Within r²SCAN, ThPt2Si2 (P4/nmm, no. 129) (-2% biaxial strain in the (001) plane) is found to have a volume of 18 Å³/atom.
CdCl2 (R-3m) (-1.5% uniaxial strain along [1-100]) was studied in PET-OMat-S+D3(BJ) (machine-learned potential), where its energy relative to the unstrained cell equals 0.768 meV/atom and its uniaxial stress, positive in tension equals -0.652 GPa.
NbHfGa6 (C2/m, no. 12) was studied in PBEsol, where its energy of formation equals -0.4 eV/atom.
Within B3LYP, Mo2SSe2Te (P3m1, no. 156) (-1.5% uniaxial strain along [0001]) is found to have a calculated smallest direct gap of 1.612 eV.